At the HSE06 on r2SCAN+rVV10 geometries level, La-substituted polar orthorhombic Hf0.75Zr0.25O2 with La on 12.5% of cation sites and 3.12% of the O sites vacant to compensate it (σ = 0, Hf21Zr7La4O62 SQS (one configuration), lowest path found for P reversal of 32 f.u., no constraint on the path) (remark: not checked against measurements) shows a barrier height for polarization switching of 88.1 meV per formula unit. At the HISS level, a H(i) center in zinc-blende aluminum arsenide (space group F-43m, no. 216) (spin magnetic moments of 0 and 1 μB in charge states +1 and 0, respectively) (remark: one charge is never the lowest (negative U); from an extrapolated curve; such values missed their lab check) shows a structural relaxation energy of the q = 0 state from the atomic positions of the q = +1 state of 0.95 eV.